First-principles data

Task: estimate the PBEsol result for La4N2Se3 (100) (space group Pnnm, orthorhombic) (14.4-Å-thick slab).
Answer: electron affinity 2.70 eV

When ZnO (phase not stated) is measured, the electron affinity is 4.1 eV (from conduction band level relative to vacuum).
Q: What does PBEsol+D3(BJ) give for rock-salt zinc monoxide (110) (6.0-Å-thick slab)?
A: The electron affinity is 4.88 eV.

Task: estimate the PBE+D3(BJ) result for ordered Ge0.5Si0.5O2 (100) (space group Cmmm, orthorhombic) (12.1-Å-thick slab).
Answer: electron affinity 5.15 eV

Q: What does AM05 give for Hg2Cd2SeTe3 (11-20) (space group P3m1, trigonal) (6.8-Å-thick slab)?
A: The electron affinity is 3.72 eV.

In the lab, CuInSe2 (chalcopyrite, I-42d) shows an electron affinity of 4.6 eV (p-type).
Task: estimate the PBEsol result for chalcopyrite copper indium selenide (110) (4.1-Å-thick slab).
Answer: electron affinity 4.04 eV

Q: What does r2SCAN+D3(BJ) give for a sheet of In2TeSe (space group R3m) (1 layer) (remark: doubtful)?
A: The electron affinity is 4.03 eV.

Task: estimate the optB86b-vdW result for a sheet of 2H-tungsten(IV) telluride (space group P63/mmc, hexagonal) (layer count 2).
Answer: electron affinity 3.79 eV

Q: What does LDA give for cotunnite strontium difluoride (010) (7.5-Å-thick slab)?
A: The electron affinity is 1.47 eV.

Task: estimate the PBE+D3 result for a sheet of diantimony trisulfide (space group R-3m, rhombohedral) (layer count 3).
Answer: electron affinity 5.23 eV

Task: estimate the PBE+D3(BJ) result for a sheet of PtO2 (space group P63mc) (4 layers) (remark: doubtful).
Answer: electron affinity 5.49 eV

Q: What does vdW-DF-cx give for a sheet of ordered PtS0.25Se1.75 (space group Pm, monoclinic) (1 layer thick) (remark: doubtful)?
A: The electron affinity is 4.40 eV.

Q: What does PBE+D3(BJ) give for a sheet of Mo3S4Se2 (space group Cm, monoclinic) (1 layer thick) (remark: doubtful)?
A: The electron affinity is 4.26 eV.

In the lab, SiO2 (phase not stated) shows an electron affinity of 0.9 eV.
Task: estimate the HSEsol result for the (100) surface of stishovite (SiO2) (space group P42/mnm) (14.7 Å film).
Answer: electron affinity 3.51 eV

Q: What does PBE+D3(BJ) give for NaCl-type rubidium hydride (110) (12.6-Å-thick slab)?
A: The electron affinity is 0.86 eV.

Q: What does PBEsol give for the (11-20) surface of hexagonal diamond Si (space group P63/mmc) (7.6 Å film, hydrogen-capped)?
A: The electron affinity is 3.30 eV.

Task: estimate the PBE+D3(BJ) result for the (001) surface of rutile GeO2 (space group P42/mnm) (8.7 Å film).
Answer: electron affinity 6.59 eV

Task: estimate the HSE06@PBE result for the (110) surface of C (space group Fd-3m) (5.0 Å film, hydrogen-capped).
Answer: electron affinity 0.92 eV

Task: estimate the HSE06@PBE result for Al2GaAs3 (010) (space group Imm2, orthorhombic) (12.1-Å-thick slab).
Answer: electron affinity 3.84 eV

When CdTe (zinc blende, F-43m) is measured, the electron affinity is 4.28 eV (300 K).
Q: What does PBE give for the (110) surface of zinc-blende CdTe (space group F-43m) (13.8 Å film)?
A: The electron affinity is 3.91 eV.

In the lab, SnS2 (P-3m1) shows an electron affinity of 4.16 eV (single crystal, 300 K, slight surface contamination, possible band bending, XPS and IPES).
Q: What does HSE06@PBE give for a sheet of 2H-stannic sulfide (space group P-3m1, trigonal) (layer count 4)?
A: The electron affinity is 4.98 eV.

Q: What does HSE06 give for LaTeF (100) (space group P4/nmm, tetragonal) (6.4-Å-thick slab)?
A: The electron affinity is 2.91 eV.

Q: What does HSE06@PBE give for the (010) surface of GeSi2N4 (space group P21/m) (7.4 Å film)?
A: The electron affinity is 4.37 eV.

In the lab, ZrO2 (phase not stated) shows an electron affinity of 2.4 eV.
Task: estimate the PBEsol result for the (100) surface of ZrO2 (space group P42/nmc) (10.9 Å film) (remark: doubtful: the cells may differ in a second way, such as a distortion that only some of them made, so their differences needn't come from the stated change).
Answer: electron affinity 2.44 eV

When Al2O3 (phase not stated) is measured, the electron affinity is 1.35 eV.
Task: estimate the r2SCAN result for aluminum(III) oxide (11-20) (space group R-3, rhombohedral) (9.6-Å-thick slab).
Answer: electron affinity 3.26 eV